Experimentally, NdNiAl (P-62m) has a saturation moment per atom of 0.533 μB (Fe2P type, printed per rare-earth atom). When NdNiAl intermetallic (P-62m) is calculated with DFT (r2SCAN) (remark: 4f moments left out), the magnetic moment per atom is 0.0 Bohr magnetons per atom.
We ran DFT (r2SCAN) on rubidium scandium aluminum fluoride (Rb3Sc2AlF12) (P-1) and found that its electronic dielectric permittivity ε_el (r2SCAN meta-GGA) is 2.12.
When PbHg2Sc3Hf3N5 (P3m1) is calculated with DFT (r2SCAN), the ⟨γ⟩_Wulff is 0.61 J/m^2, the area fraction of the dominant facet family in the Wulff shape is 67 %, the flatness of the equilibrium crystal habit is 4, the elongation of the equilibrium morphology is 1, the sphericity of the equilibrium crystal shape is 0.64 and the formation energy ΔE_f for a 5 nm crystallite is -1.414 eV/atom.
When tungsten aluminum carbide (W6Al2C5) (P63/mmc) is calculated with DFT (r2SCAN), the mean atomic volume is 12 Å^3/atom.
When Cu2SiSe3 (Cc) is calculated with DFT (r2SCAN), the K_0 is 72 GPa.
We ran hybrid DFT (HSE06) on Ca3Cd2As2Se2 (R-3m) and found that its calculated smallest direct band-gap energy E_g,dir is 1.89 eV.
We ran DFT (r2SCAN) on a neutral vacancy on the nitrogen sublattice in scandium titanium nitride (ScTiN) (R-3m) and found that its change in net magnetic moment per vacancy is 0.00 μB.
When the (10-10) face of Pt3AgSn4 intermetallic (P-3m1) is calculated with DFT (r2SCAN), the specific surface energy is 0.9 J/m^2.
We ran DFT (r2SCAN) on the (01-12) face of nickel aluminum silicide (NiAlSi) (R-3m) (spin polarization neglected) and found that its specific surface energy is 1.6 J/m^2.
When yttrium manganese boride (YMnB2) (Pnma) is calculated with DFT (r2SCAN), the calculated band-gap energy is 0.0 eV.
We ran r²SCAN+rVV10 on gadolinium indium gallium selenide (GdIn6GaSe20) (P1) and found that its modulus of rigidity (G) is 8 GPa and its Young modulus is 22 GPa.
We ran DFT (r2SCAN) on ordered Ga0.5Al1.5O3 (R3) and found that its ρ is 4.67 g cm⁻³, its decomposition energy ΔE_d (compound minus competing phases) is 10 meV/atom and its E_coh is 6.06 eV/atom.
We ran DFT (r2SCAN) on SrSc8As4Se6 (P2/m) and found that its modulus of rigidity (G) is 44 GPa and its Young modulus is 107 GPa.
When LaYCu2O2Se2 (P4mm) is calculated with DFT (r2SCAN), the mean atomic volume is 17 Å^3/atom.
We ran r²SCAN+rVV10 on silver at an interstitial site in ordered Mg0.75Hg0.25Se (P-43m) (remark: may include the filling of a band) and found that its Ag binding energy (one added atom) is -1.80 eV.
We ran HSE06+D3 on Ag2CdSiTe3S (Cm) and found that its mean atomic volume is 27 Å^3/atom.